DFT results

FeCo4Si3 in Cmmm / GGA-PBEsol (remark: doubtful: the cell and its end members may not have kept one structure) / mixing energy relative to Fe5Si3 and Co5Si3 in the Cmmm structure: 20.09 meV per atom